{"compound": "Al2GaTc3Si3", "space_group": "No. 59", "system": "gap: HSE06, wavelength: 1550, thickness: 500", "method": "an independent-particle absorption spectrum with spin-orbit coupling (r2SCAN, with HSE06's shift)", "calculated absorption onset relative to the band gap with spin–orbit coupling [eV]": 0.54, "refractive index n at 1550 nm (with SOC)": 4.05, "birefringence at 1550 nm with SOC": 0.292}